First-principles data

crystal & symmetry & case & functional & remark & result \\
\hline
CuHg$_2$GaS$_4$ & I-42m & - & MS1 & - & volume 22.3 Å^3/atom \\
L12 Pt$_3$Al & - & +0.8% biaxial strain in the (110) plane & DFT (LDA) & without LO-TO splitting & ω$_{max}$(Γ) 235 cm⁻¹ \\
ordered AlP$_{0.5}$As$_{0.25}$Sb$_{0.25}$ & Amm2 & +0.75% biaxial strain in the (001) plane & PET-OMat-S+D3(BJ) (machine-learned potential) & - & volume 23.0 Å^3/atom \\
Cs$_2$ThPbSeS$_3$ & Pm & - & DFT-HSE06 & without LO-TO splitting & ω$_{max}$(Γ) 275 cm⁻¹ \\
Sn4Pb & I4/m & - & PBEsol+D3(BJ) & doubtful & density of states N(E) averaged over approximately E$_F$ ± 0.2 eV 0.457 states/eV per atom \\
AcBr$_2$I & Cmcm & +2% uniaxial strain along [010] & DFT-r2SCAN & - & volume 35.3 Å^3/atom \\
MgTiN2 & R-3m & - & WC & - & calculated band gap 0.29 eV \\
PbBe4SSe4 & I-4m2 & on the lattice of CdBe4SSe4 & DFT-r2SCAN & without LO-TO splitting & ω$_{max}$(Γ) 601 cm⁻¹ \\
ordered AlP$_{0.75}$As$_{0.25}$ & P3m1 & - & rev-vdW-DF2 & - & volume 21.4 Å^3/atom \\
MoIrSi & Imma & - & DFT-r2SCAN & - & calculated density 12.43 g/cc; mean distance to the closest neighbouring atom 2.434 Å; cell parameter a 4.580 Å; lattice constant b 5.123 Å; c-axis length 7.200 Å; ⟨d$_{NN}$⟩ (Si site, 11-fold coordination) 2.690 Å \\
NiAg$_2$Sn$_2$ & P-6m2 & on the lattice of NiCu2Sn2 & DFT (LDA) & - & density of states N(E) averaged over approximately E$_F$ ± 0.2 eV 0.259 states/eV per atom \\
TiIrCu2 & P4/nmm & - & DFT-r2SCAN & - & volume 13.4 Å^3/atom \\